CsPb2Ta3O10 (P4/mmm) / HSE06 (remark: without LO-TO splitting) / highest Γ-point phonon frequency 959 cm^-1
InSn8 (Imma) / r2SCAN+rVV10 with independent particles and HSE06's gap, where absorption reaches 1 per μm (remark: by direct transitions alone, 0.23 eV above the indirect gap) / optical absorption edge taken at α = 1 μm⁻¹ 0.86 eV
trigonal K2Cd7 (P-3m1, no. 164) / r²SCAN / theoretical density 5.82 g cm⁻³ / decomposition energy ΔE_d (compound minus competing phases) 45 meV atom⁻¹ / atomization energy per atom 1.09 eV/atom / DOS at the Fermi level 0.39 per eV per atom
Ba2IrNbO6 (P4/mmm) / r2SCAN, of the electrons alone / index of refraction 2.661 / optical birefringence 0.357
Hg5As2I4 (Cc) / r2SCAN+rVV10 / ΔH_f -0.2 eV/atom
tetragonal SmMo2Si2C (P4/mmm, no. 123) / r²SCAN / theoretical density 7.17 g cm⁻³ / decomposition energy ΔE_d (compound minus competing phases) 22 meV atom⁻¹ / DOS at the Fermi level 0.46 per eV per atom
tetragonal TiOF (P4/mmm, no. 123) / r2SCAN+U / net magnetic moment μ 0.0 Bohr magnetons per atom
orthorhombic ThRu2SiC (Cmcm, no. 63) / r²SCAN / cell volume per atom 16 Å³ per atom
hexagonal Ta2BP (P6_3/mmc, no. 194) / r²SCAN / ΔH_f -0.9 eV/atom
tetragonal ZnB2Se4 (I-4, no. 82) / r2SCAN+rVV10, with polar phonons by Feynman's polaron / phonon-renormalised electron mass (Fröhlich polaron) 0.288 m0
LiBF4 (I-4) / r²SCAN / calculated smallest direct band-gap energy E_g,dir 9.20 eV
hexagonal Rb2Li12S7 (P-6, no. 174) / r2SCAN+rVV10 / calculated smallest direct band-gap energy E_g,dir 4.60 eV
tetragonal BaPb3Ti4O12 (I4mm, no. 107), temperature: 300, bands: hse06, carriers: holes, doping: 19 / strained cells' levels (r2SCAN, without spin-orbit coupling) / hole deformation potential Ξ_h 1.9 eV
hexagonal CaCrC2 (P6_3/mmc, no. 194) / GGA-PBE / net magnetic moment μ 0.0 Bohr magnetons per atom
Ca2Sb (I4/mmm) / HSE06 / calculated band gap 0.4 eV
hexagonal YbGa3 (P6_3/mmc, no. 194) / r²SCAN / cell volume per atom 19 Å³ per atom
Ba2ZnUO6 (Fm-3m) / HSE06 / calculated smallest direct band-gap energy E_g,dir 3.62 eV / calculated band gap including spin-orbit coupling 3.27 eV
hexagonal BaGaSi (P6_3/mmc, no. 194) / GGA-PBEsol / logarithmically averaged phonon energy ħω_log 7.0 meV / London penetration depth λ_L in the clean limit 81 nm / clean-limit coherence length 52 nm / relative spread of the superconducting gap Δ_k across the Fermi surface 23 % / λ_ep⟨(ħω)²⟩ 134 meV²
monoclinic Rb2TeO3 (P2_1/c, no. 14) / r²SCAN / ΔH_f -1.6 eV/atom
NaCl-type ScBi / r²SCAN / ΔH_f -0.8 eV/atom
tetragonal Rb3TaO4 (I-42m, no. 121) / r²SCAN (remark: without LO-TO splitting) / highest Γ-point phonon frequency 828 cm^-1
cubic Cs2LiAlF6 (Fm-3m, no. 225) / the Bethe-Salpeter equation for an X-ray absorption spectrum (on r2SCAN's bands) / σ_abs at the first Li K-edge XAS peak (BSE) 32.9 Mb
orthorhombic HfTe6Cl6 (Pbcm, no. 57) / r2SCAN+rVV10 (remark: without LO-TO splitting) / highest Γ-point phonon frequency 330 cm^-1
hexagonal KSnAs (P6_3mc, no. 186), temperature: 600, doping: 20 / scattering in proportion to the density of states in r2SCAN with spin-orbit coupling / S (n-type, 10²⁰ cm⁻³, 600 K, τ ∝ 1/DOS) 20 μV K⁻¹ / Seebeck coefficient α at 600 K for 10²⁰ cm⁻³ hole doping with relaxation time τ ∝ 1/DOS 109 μV K⁻¹